* GaO4V [Cmcm], interstitial gallium, under the most favorable growth conditions for the defect: r²SCAN with HSE06 band edges E_f(q = +3, EF = E_VBM) -5.60 eV, E_f(q = +2, EF = E_VBM) -4.07 eV, E_f(q = +1, EF = E_VBM) -1.03 eV, E_f(q = 0, EF = E_VBM) 2.73 eV, E_f(q = -1, EF = E_VBM) 8.00 eV